{"formula": "ordered Ga0.25Al0.75As0.5Sb0.5(11-20) slab", "sg": "P3m1", "case": "t_film = 6.3 Å", "xc": "HSE06", "surface energy [J/m²]": 0.58}
{"formula": "Au3Pt(11-20) slab", "sg": "R-3m", "case": "t_film = 8.5 Å", "xc": "HSE06", "remark": "doubtful: it includes the strain energy of another functional's geometry", "surface energy [J/m²]": 1.26}
{"formula": "KRb2OCl(100) slab", "sg": "Cmcm", "case": "t_film = 8.2 Å", "xc": "vdW-DF3-opt2", "remark": "doubtful: it includes the strain energy of another functional's geometry", "surface energy [J/m²]": 0.37}
{"formula": "BiIn5Mg2(100) slab", "sg": "Pbam", "case": "t_film = 10.2 Å", "xc": "HSE06", "remark": "doubtful: it includes the strain energy of another functional's geometry", "surface energy [J/m²]": 0.40}
{"formula": "ZnNi2Co(110) slab", "sg": "P4/mmm", "case": "t_film = 5.3 Å", "xc": "optPBE-vdW", "remark": "doubtful: it includes the strain energy of another functional's geometry", "surface energy [J/m²]": 1.96}
{"formula": "Tl2HgSe2", "sg": "Pbam", "case": "(010) surface, 11.4 Å film", "xc": "r2SCAN+rVV10", "surface energy [J/m²]": 0.39}
{"formula": "Co2Mo(10-10) slab", "sg": "P63/mmc", "case": "t_film = 8.0 Å", "xc": "PBEsol", "remark": "doubtful", "surface energy [J/m²]": 3.14}
{"formula": "CoFe4(10-10) slab", "sg": "P-3m1", "case": "t_film = 4.2 Å", "xc": "MEAM (force field)", "surface energy [J/m²]": 2.15}
{"formula": "SrLa7", "sg": "Immm", "case": "(010) surface, 11.4 Å film", "xc": "MS1", "remark": "doubtful: it includes the strain energy of another functional's geometry", "surface energy [J/m²]": 0.71}
{"formula": "Ag5ZrMg4(110) slab", "sg": "P4/mmm", "case": "t_film = 8.9 Å", "xc": "r2SCAN+SOC", "remark": "doubtful: it includes the strain energy of another functional's geometry", "surface energy [J/m²]": 1.08}
{"formula": "CuNiHfMg(110) slab", "sg": "F-43m", "case": "t_film = 4.4 Å", "xc": "SevenNet-0 (machine-learned potential)", "surface energy [J/m²]": 1.36}
{"formula": "FeMn2(001) slab", "sg": "C2/m", "case": "t_film = 11.2 Å", "xc": "r2SCAN", "remark": "doubtful: it includes the strain energy of another functional's geometry", "surface energy [J/m²]": 3.42}
{"formula": "CsRbSb2S4", "sg": "C2", "case": "(100) surface, 7.9 Å film", "xc": "vdW-DF-C09", "remark": "doubtful: it includes the strain energy of another functional's geometry", "surface energy [J/m²]": 0.25}
{"formula": "Cu2InGaSe2Te2", "sg": "C2", "case": "(100) surface, 8.8 Å film", "xc": "PET-OMAD-S (machine-learned potential)", "surface energy [J/m²]": 0.59}
{"formula": "TaW2Mo8", "sg": "C2/m", "case": "(110) surface, 4.1 Å film", "xc": "EAM (force field)", "surface energy [J/m²]": 2.69}
{"formula": "LiBa2AgP2", "sg": "P-6m2", "case": "(11-20) surface, 11.1 Å film", "xc": "rev-vdW-DF2", "remark": "doubtful: it includes the strain energy of another functional's geometry", "surface energy [J/m²]": 0.89}
{"formula": "In2Sc3Mg(110) slab", "sg": "P4/mmm", "case": "t_film = 10.0 Å", "xc": "PBEsol", "surface energy [J/m²]": 1.18}
{"formula": "ordered In0.2Ga0.8As0.8Sb0.2(100) slab", "sg": "Imm2", "case": "t_film = 4.1 Å", "xc": "PBEsol", "surface energy [J/m²]": 0.51}
{"formula": "Pt6Co5Mo(001) slab", "sg": "Immm", "case": "t_film = 5.7 Å", "xc": "PET-OMat-S (machine-learned potential)", "surface energy [J/m²]": 2.19}
{"formula": "TaNiO4(100) slab", "sg": "I41md", "case": "t_film = 9.8 Å", "xc": "PBEsol", "surface energy [J/m²]": 0.85}
{"formula": "NiRuHfSi2(100) slab", "sg": "I-4m2", "case": "t_film = 3.8 Å", "xc": "TM", "remark": "doubtful: it includes the strain energy of another functional's geometry", "surface energy [J/m²]": 2.48}
{"formula": "Rh4Co", "sg": "I4/m", "case": "(110) surface, 4.2 Å film", "xc": "vdW-DF-C09", "remark": "doubtful: it includes the strain energy of another functional's geometry", "surface energy [J/m²]": 3.33}
{"formula": "HfWO4", "sg": "P4/nmm", "case": "(100) surface, 3.5 Å film", "xc": "vdW-DF-cx", "remark": "doubtful: it includes the strain energy of another functional's geometry", "surface energy [J/m²]": 1.31}
{"formula": "InBN2(110) slab", "sg": "I-42d", "case": "t_film = 4.8 Å", "xc": "PBEsol", "surface energy [J/m²]": 1.27}
{"formula": "Ni2La3N3P2(100) slab", "sg": "I4/mmm", "case": "t_film = 5.7 Å", "xc": "HSE06", "remark": "doubtful: it includes the strain energy of another functional's geometry", "surface energy [J/m²]": 1.51}
{"formula": "CoLaSi3(100) slab", "sg": "I4mm", "case": "t_film = 8.3 Å", "xc": "r2SCAN", "surface energy [J/m²]": 1.27}
{"formula": "SnAg2Te3(100) slab", "sg": "Cmc21", "case": "t_film = 20.2 Å", "xc": "PBEsol", "surface energy [J/m²]": 0.19}
{"formula": "Sn5AgSb4(100) slab", "sg": "I4/mmm", "case": "t_film = 6.0 Å", "xc": "r2SCAN", "surface energy [J/m²]": 0.22}
{"formula": "PtZrGe(11-20) slab", "sg": "P63mc", "case": "t_film = 4.3 Å", "xc": "optPBE-vdW", "remark": "doubtful: it includes the strain energy of another functional's geometry", "surface energy [J/m²]": 1.53}
{"formula": "Zr4CoPd", "sg": "P4/mcc", "case": "(101) surface, 6.2 Å film", "xc": "HSE06", "remark": "doubtful: it includes the strain energy of another functional's geometry", "surface energy [J/m²]": 1.76}
{"formula": "TaAsTe(001) slab", "sg": "Immm", "case": "t_film = 12.9 Å", "xc": "PET-OMAD-S (machine-learned potential)", "surface energy [J/m²]": 1.17}
{"formula": "Ni6SnTe2", "sg": "I4mm", "case": "(100) surface, 5.6 Å film", "xc": "HSE06", "remark": "doubtful: it includes the strain energy of another functional's geometry", "surface energy [J/m²]": 1.17}